DFT results

formula; symmetry; system; theory; remark; result
InNbPt2; P4/mmm; -; LDA; -; density of states within about 0.2 eV of the Fermi level 0.710 states/eV per atom
NiPt2Cu3; Pmmm; -; PBEsol+SOC; -; "density of states within about 0.2 eV of the Fermi level 0.875 states/eV per atom; largest spin moment on one atom 0.549 μB; largest orbital moment on one atom, in size 0.058 μB"
SrPtCu4; P-6m2; -; r2SCAN; -; density of states within about 0.2 eV of the Fermi level 0.268 states/eV per atom
RuPtP; F-43m; -1% equibiaxial strain in (110); MGGAC; -; "density of states within about 0.2 eV of the Fermi level 0.318 states/eV per atom; mean Fermi velocity 8.940 10⁵ m/s"
TiNiCu4Al2; Pmmm; -1% equibiaxial strain in (010); HSE06; -; density of states within about 0.2 eV of the Fermi level 0.399 states/eV per atom
Fe4IrCd5; P4/mmm; -; MS-B86bl; -; "density of states within about 0.2 eV of the Fermi level 0.535 states/eV per atom; spin polarisation near the Fermi level -33.58 %; largest spin moment on one atom 2.860 μB"
Sc2InS; R-3m; -; r2SCAN; -; "density of states within about 0.2 eV of the Fermi level 0.487 states/eV per atom; mean Fermi velocity 4.064 10⁵ m/s"
Ag2CuGeSe4; I-4; -; GAM; -; density of states within about 0.2 eV of the Fermi level 0.729 states/eV per atom
La2Ni3MnGa4; P-4m2; -; HSE06; -; "density of states within about 0.2 eV of the Fermi level 0.546 states/eV per atom; spin polarisation near the Fermi level 6.52 %; largest spin moment on one atom 4.273 μB"
Zr2CoRh; Cmmm; -; WC; -; density of states within about 0.2 eV of the Fermi level 0.906 states/eV per atom
CsCl-type ScAg; -; -; r2SCAN; -; "density of states within about 0.2 eV of the Fermi level 0.710 states/eV per atom; mean Fermi velocity 5.266 10⁵ m/s"
Hf2Sn; I4/mmm; -1.5% biaxial strain in the (001) plane; LDA; doubtful: the average over energy may be far from the value at the Fermi level itself, and can even change the other way; density of states within about 0.2 eV of the Fermi level 0.518 states/eV per atom